Simulation summary

CuMoFe2Pt4 [P4/mmm], +1.5% biaxial strain in the (001) plane, other dimensions held by EAM (force field) -> elastic strain energy 8.248 meV/atom, direction-averaged in-plane stress σ_ip (positive for tension) 6.300 GPa
TiZrO₄ [C2/m, No. 12], uniaxial strain ε = +1.5% along [001] by rigid-ion Morse (force field) -> elastic strain energy 1.712 meV/atom, axial stress under uniaxial loading (tensile positive) 2.661 GPa
chalcopyrite CuBS₂, +2.25% shear deformation between [110] and [001] by PET-MAD-S 1.6 (machine-learned potential) -> elastic strain energy 1.770 meV/atom, shear stress 1.768 GPa
Mo₂Ni [I4/mcm, No. 140], ε_biax = +1.6% in the (001) plane, all other strains zero by PET-OMAD-S (machine-learned potential) -> elastic strain energy 12.12 meV/atom, direction-averaged in-plane stress σ_ip (positive for tension) 8.503 GPa
W₄ReMo₃Sn₄ [Amm2, No. 38], -1.5% biaxial strain parallel to (100) by PET-MAD-S 1.6 (machine-learned potential) -> elastic strain energy 6.871 meV/atom, direction-averaged in-plane stress σ_ip (positive for tension) -4.030 GPa
antiperovskite Li₃SeH, ε_biax = +1% in the (111) plane, all other strains zero by DFT-LDA -> elastic strain energy 0.800 meV/atom, direction-averaged in-plane stress σ_ip (positive for tension) 1.165 GPa
FeCoPdNi [P2/m, No. 10], -0.5% biaxial strain parallel to (001) by CHGNet 0.3.0 (machine-learned potential) -> elastic strain energy 0.484 meV/atom, direction-averaged in-plane stress σ_ip (positive for tension) -1.312 GPa
Pb₂CdSn₂S₅ [R-3m, No. 166], +0.5% biaxial strain parallel to (0001) by PET-OMat-S (machine-learned potential) -> elastic strain energy 0.282 meV/atom, direction-averaged in-plane stress σ_ip (positive for tension) 0.361 GPa
α-NiMoO₄, +0.8% biaxial strain parallel to (001) by MACE-MPA-0 (machine-learned potential) -> elastic strain energy 0.808 meV/atom, direction-averaged in-plane stress σ_ip (positive for tension) 1.278 GPa
Hf₂SnGeO₈ [I-4m2, No. 119], +0.75% shear deformation between [110] and [001] by DFT (PBEsol) -> elastic strain energy 0.140 meV/atom, shear stress 0.492 GPa
In3GaAs2Sb2 [Pmm2], -0.5% uniaxial strain along [010] by PET-OMat-S (machine-learned potential) -> elastic strain energy 0.145 meV/atom, axial stress under uniaxial loading (tensile positive) -0.298 GPa
Hg₄Se₃Te [R3m, No. 160], ε_biax = +2% in the (0001) plane, all other strains zero by CHGNet 0.3.0 (machine-learned potential) -> elastic strain energy 5.348 meV/atom, direction-averaged in-plane stress σ_ip (positive for tension) 1.474 GPa
Cd₃Hg₂ZnTe₆ [P3m1, No. 156], +0.8% biaxial strain parallel to (0001) by PET-OMat-S+D3(BJ) (machine-learned potential) -> elastic strain energy 0.887 meV/atom, direction-averaged in-plane stress σ_ip (positive for tension) 0.527 GPa
Ga₆AlN₂As₅ [Cm, No. 8], uniaxial strain ∥ [010]: -3.6%, transverse dimensions constant by PET-OMAD-S (machine-learned potential) -> elastic strain energy 11.94 meV/atom, axial stress under uniaxial loading (tensile positive) -5.848 GPa
CdPb4S5 [I4/mmm], +1% uniaxial strain along [100] by PET-OMAD-S (machine-learned potential) -> elastic strain energy 0.373 meV/atom, axial stress under uniaxial loading (tensile positive) 0.486 GPa
In₂AlN₂As [P3m1, No. 156], -2% biaxial strain parallel to (0001) by DFT (r2SCAN) (remark: doubtful) -> elastic strain energy 8.442 meV/atom
ZrNiGe₄ [P4/mmm, No. 123], +1% biaxial strain parallel to (001) by MACE-MPA-0 (machine-learned potential) (remark: doubtful: it relaxed to a cell whose proportions differ from the given one's by over 8%) -> elastic strain energy 0.876 meV/atom, direction-averaged in-plane stress σ_ip (positive for tension) 0.770 GPa
Hg₆ZnCd₅Se₄Te₈ [Fmm2, No. 42], +3.6% shear deformation between [100] and [010] by Stillinger-Weber (force field) -> elastic strain energy 1.940 meV/atom, shear stress 0.551 GPa
SrCaNi₄F₁₂ [C2/m, No. 12], +1% biaxial strain parallel to (001) by CHGNet 0.3.0 (machine-learned potential) -> elastic strain energy 0.532 meV/atom, direction-averaged in-plane stress σ_ip (positive for tension) 0.649 GPa
Cs₂PoI₆ [Fm-3m, No. 225], +4.5% biaxial strain parallel to (110) by optB88-vdW -> elastic strain energy 13.83 meV/atom, direction-averaged in-plane stress σ_ip (positive for tension) 0.938 GPa
In₄PbGe₃Te₄ [Pm, No. 6], +2.25% biaxial strain parallel to (001) by HSE06+D3(BJ) (remark: doubtful) -> elastic strain energy 5.861 meV/atom
UCu₂P₂O₁₀ [C2/m, No. 12], +3% biaxial strain parallel to (010) by SevenNet-0 (machine-learned potential) -> elastic strain energy 7.688 meV/atom, direction-averaged in-plane stress σ_ip (positive for tension) 2.931 GPa
GaBPAs [R3m, No. 160], ε_biax = +2.4% in the (0001) plane, all other strains zero by DFT (PBEsol) -> elastic strain energy 13.58 meV/atom, direction-averaged in-plane stress σ_ip (positive for tension) 5.413 GPa
SiGe₃ [P3m1, No. 156], +1.5% biaxial strain parallel to (0001) by DFT (PBEsol) -> elastic strain energy 5.021 meV/atom, direction-averaged in-plane stress σ_ip (positive for tension) 2.525 GPa
K₂SnSeTe [P2₁/m, No. 11], uniaxial strain ε = +2.25% along [010] by DFT (r2SCAN) -> elastic strain energy 2.002 meV/atom, axial stress under uniaxial loading (tensile positive) 0.731 GPa
CaMgGe [P-62m], +1.6% uniaxial strain along [0001] by PET-OMat-S (machine-learned potential) -> elastic strain energy 1.422 meV/atom, axial stress under uniaxial loading (tensile positive) 1.200 GPa
AuCl3 [P21/c], +2.25% biaxial strain in the (001) plane, other dimensions held by PET-MAD-S 1.6+D3(BJ) (machine-learned potential) -> elastic strain energy 2.197 meV/atom, direction-averaged in-plane stress σ_ip (positive for tension) 0.554 GPa
Pb4SrTe5 [R-3m], +0.8% biaxial strain in the (0001) plane by PET-OMat-S (machine-learned potential) -> elastic strain energy 0.652 meV/atom, direction-averaged in-plane stress σ_ip (positive for tension) 0.357 GPa
CaS₂C₂O₆F₆ [R-3, No. 148], -1.2% biaxial strain parallel to (0001) by PET-OMat-S+D3(BJ) (machine-learned potential) -> elastic strain energy 0.082 meV/atom, direction-averaged in-plane stress σ_ip (positive for tension) -0.110 GPa
BaSnF₆ [Fm-3m, No. 225], ε_biax = +1.6% in the (111) plane, all other strains zero by PET-MAD-S 1.6+D3(BJ) (machine-learned potential) -> elastic strain energy 2.982 meV/atom, direction-averaged in-plane stress σ_ip (positive for tension) 1.208 GPa
HfZr₃O₈ [P1, No. 1], ε_biax = +1.5% in the (001) plane, all other strains zero by MACE-MPA-0 (machine-learned potential) -> elastic strain energy 8.185 meV/atom, direction-averaged in-plane stress σ_ip (positive for tension) 7.318 GPa
triclinic CaGe₂O₅, ε_biax = +3% in the (010) plane, all other strains zero by DFT (r2SCAN) -> elastic strain energy 19.91 meV/atom, direction-averaged in-plane stress σ_ip (positive for tension) 9.268 GPa